Computed values

compound, symmetry, functional, ΔH_f [eV/atom]
BeSiB2N4, I-4, DFT-r2SCAN, -1.3
BeSiO3, Aem2, DFT-r2SCAN, -3.0